Computed values

Q: What does r²SCAN give for Sc2Ni2Zn [#15]?
A: The elastic constant C46 is 1.7 GPa.

Q: What does r²SCAN give for La3CS2 [#15]?
A: The elastic constant C46 is -0.3 GPa.

Task: estimate the r2SCAN+rVV10 result for SrAu2S2 [#141].
Answer: elastic constant C11 74.0 GPa, elastic constant C12 14.3 GPa, elastic constant C13 36.7 GPa, elastic constant C33 121 GPa, elastic constant C44 9.5 GPa and elastic constant C66 8.3 GPa

Q: What does r²SCAN give for Pt3Ge2Si2 [#12]?
A: The elastic constant C11 is 214 GPa, the elastic constant C12 is 116 GPa, the elastic constant C13 is 124 GPa, the elastic constant C22 is 217 GPa, the elastic constant C23 is 129 GPa and the elastic constant C33 is 254 GPa.